DFT results

[Zn(HO2)(H2O)5]⁺ in aqueous solution, octahedral, singlet, ligand bound by 1 O, protonated at O; ligand, in any protonation state: peroxide; ωB97M-V/SMD//B3LYP-D4 with no outer waters; Zn-O(ligand) bond order (Wiberg): 0.19; smallest Zn–O(water) Wiberg bond index (WBI): 0.10; maximum zinc–water bond order (Wiberg): 0.11